First-principles data

compound & space group & system & method & remark & result \\
\hline
TaMn intermetallic & Cmmm, no. 65 & (100) surface, 9.6 Å film & DFT (PBE) & - & density of states within about 0.2 eV of the Fermi level 0.841 states/eV per atom; spin polarisation near the Fermi level 0.49 %; largest spin moment on one atom 3.530 μB \\
fluorite-type CoSi2 & Fm-3m & (111) surface, 12.3 Å film & DFT-LDA & - & density of states within about 0.2 eV of the Fermi level 0.520 states/eV per atom \\
Fe3PtNi2 & C2/m & (100) surface, 7.7 Å film & DFT (PBEsol) & - & density of states within about 0.2 eV of the Fermi level 0.931 states/eV per atom; spin polarisation near the Fermi level -52.05 %; largest spin moment on one atom 2.983 μB \\
KLaAl8 & C2/m & - & DFT (PBE) & doubtful & density of states within about 0.2 eV of the Fermi level 0.265 states/eV per atom \\